DFT results

Calculations on AgAu₃Sn₃ (space group R3̄) with r2SCAN+SOC yield a V/N of 23 Å³ per atom.
With PBEsol, we obtain for GaMg₈(001) surface (space group I4/mmm) (6.6 Å thin film) a work function of 3.6 eV.
Calculations on CFe₂Sn₂Y₂ (space group C2/m) with HSE06 yield a N(E) within ~0.2 eV of EF of 0.376 states/eV per atom.
Calculations on Pd6MnCoPt2Ni14 (space group Fmm2) with PBEsol yield a mass density of 11.27 g/cc, an average nearest-neighbor distance ⟨dNN⟩ of 2.538 Å, a lattice parameter a of 7.325 Å, a unit cell dimension b of 7.350 Å, a c lattice constant of 21.51 Å and a mean separation ⟨d⟩ between cobalt and its 12 closest neighbors of 2.584 Å.
With PBEsol, we obtain for Cu₂NiRh (space group R3̄m) a lattice parameter a of 2.571 Å and a c lattice constant of 24.74 Å.
Calculations on Cu₂Si(101̄0) surface (space group P6̄2m) (4.0 Å thin film) with LDA (remark: doubtful: it includes the strain energy of another functional's geometry) yield a surface energy σ of 1.5 J m⁻².
Calculations on Hg₃SeTe₂(010) surface (space group Imm2) (6.8 Å thin film) with LDA (remark: doubtful: it includes the strain energy of another functional's geometry) yield a surface energy σ of 0.3 J m⁻².
Calculations on Nb-site In in NbRh (space group P4/mmm) (25% In-doped) with r2SCAN yield a lattice parameter a of 2.902 Å, a c lattice constant of 3.774 Å, an average distance from the dopant site to its 12 nearest neighbors of 2.826 Å and a change in cell volume per atom of 1.617 %.
Calculations on Mg-site Al in MgNiP (space group P4/nmm) (1 in every 16 substituted) with r2SCAN yield a N(E) within ~0.4 eV of EF of 0.506 states/eV per atom.
With PBEsol+DMFT, we obtain for a neutral Te vacancy in Fe3GeTe2 (space group P63/mmc) (36-atom cell) a largest persistent d-electron local moment in the paramagnet of 2.189 μ_B and a maximum equal-time d-shell moment of 2.524 μ_B.
With PBEsol, we obtain for Fe-site Pd in L12 AlFe₃ (4.17% Pd-doped) a N(E) within ~0.4 eV of EF of 0.754 states/eV per atom, a spin polarization ratio near the Fermi energy of -27.23 %, a net spin magnetization integrated over the cell of 52.16 μ_B and a largest local magnetic moment (spin contribution) of 2.327 μ_B.
Calculations on Co₂CuNi₂(101̄0) surface (space group P3̄m1) (6.4 Å thin film) with PBEsol yield a N(E) within ~0.2 eV of EF of 1.192 states/eV per atom, a spin polarization ratio near the Fermi energy of -71.62 % and a largest local magnetic moment (spin contribution) of 1.927 μ_B.
With PBEsol, we obtain for CrN(112̄0) surface (space group P6₃/mmc) (4.0 Å thin film) a work function of 4.4 eV.
With LDA, we obtain for MgLa2Y (space group C2/m) a N(E) within ~0.4 eV of EF of 1.199 states/eV per atom.
With PET-OMat-S (machine-learned potential), we obtain for AsH₂Rb₄SbSn₂ (space group Pm) a Voigt–Reuss–Hill shear modulus of 7.50 GPa, a VRH-averaged elastic modulus E of 19.30 GPa, a max. Γ phonon freq. (computed cell) of 1347 cm^-1, a ΔE_mix vs. P21/m Rb₂SbSnH and P21/m Rb₂AsSnH of 4.513 meV/atom, a Poisson's ratio (Voigt–Reuss–Hill average) of 0.286 and a polycrystalline longitudinal sound velocity of 2.593 km s⁻¹.
Calculations on MnPt2Pd6 (space group C2/m) with HISS (remark: not the ground state) yield a calculated band gap of 0.0 eV.